According to r²SCAN, an O atom (bonded to 2 Ga; 3.18 Å from the defect) at interstitial H (charge -1; as H on metal; nearest metals In at 1.8 Å, In at 2.2 Å, Ga at 2.9 Å, In at 3.0 Å and Zn at 3.7 Å) in amorphous oxide with a metal composition of In:Ga:Zn = 3:1:1 (remark: such values missed their lab check; a learned potential made the glass; usually not the lowest form at this charge; includes a lasting rearrangement of the glass) has a quadrupole coupling C_Q of ¹⁷O of -6.15 MHz and a field-gradient asymmetry η of 0.35.
According to r²SCAN, a free-standing 2.95 nm thick (110) film of RuAl (Pm-3m) (14 atomic layers, with 7.9 H atoms/nm² adsorbed in an ordered layer on the top face, 300 K, current along [001], by projection on atomic spheres) (remark: a slightly lower magnetic state may exist) has a share of the ballistic conductance carried by surface states (over 75% of their weight within 5 Å of the surface) of 1 %.
According to RPBE//rev-vdW-DF2, CH₃CH(CH₃)OH(a) → CH₃CH(CH₃)O(a) + H(a) on the Cu(111) facet (remark: the reactant is unbound in this method, so this means little) has an activation barrier from the adsorbed reactant of 1.33 eV.
At the transition-state theory on PBE0-D3(BJ) level, the gas-phase reaction Sn(iPr)(NMe2)3 + H2O → Sn(NMe2)3(OH) + C3H8 (remark: not checked against measurements; the barrier from the reactants' complex may be much higher) shows a log10 of the rate per molecule in s⁻¹ under 100 Pa of the co-reactant (200 °C) of -12.4, a log10 of the rate per molecule in s⁻¹ under 100 Pa of the co-reactant (300 °C) of -9.8 and a log10 of the rate per molecule in s⁻¹ under 100 Pa of the co-reactant (400 °C) of -7.9.
At the HSE06-D3(BJ)//r2SCAN+rVV10 level, a neutral Ga atom on Al's site in 2×2 Al adatom structure of clean AlN(000-1) (1.00 nm² surface cell) (remark: r2SCAN+rVV10 missed its lab check) shows a segregation energy from the sixth atomic layer to an adatom's place (negative if favourable) of -0.37 eV, a segregation energy from the sixth atomic layer to the second atomic layer (negative if favourable) of -0.15 eV and a segregation energy from the sixth atomic layer to the fourth atomic layer (negative if favourable) of 0.00 eV.
According to r2SCAN+rVV10, wurtzite GaN co-doped with Zn (4.17% of cation sites) and Sn (4.17% of cation sites) (zero pressure, one Ga₄₄Zn₂Sn₂N₄₈ SQS) has a volume per cation site of 22.94 Å³, a c/a ratio of 1.628 and a mean internal parameter u of 0.3769.
At the ωB97X-D3(BJ) level, the gas-phase reaction HfCp2Cl2 + Si(O)(OSiH3)2 → Hf(OSiCl(OSiH3)2)Cp2Cl (second reactant: a molecular model of a silanone, which is an Si=O; surface modeled: silica) shows a Hf-Cl distance (broken bond, in the product) of 4.61 Å, a Hf-Cl Mayer bond order (broken bond, in the product) of 0.00, a Hf-O distance (new bond in the product) of 1.99 Å, a Hf-O Mayer bond order (new bond in the product) of 0.86, a Si-Cl distance (new bond in the product) of 2.05 Å and a Si-Cl Mayer bond order (new bond in the product) of 1.19.
According to r2SCAN-D4//ωB97X-D3(BJ), the gas-phase dissociation 1,2,4,5-C6H2F4 → C6HF4 (SMILES Fc1[c]c(F)c(F)cc1F) + H (parent molecule: 1,2,4,5-tetrafluorobenzene) (remark: not checked against measurements) has a bond dissociation energy at 0 K of 4.81 eV.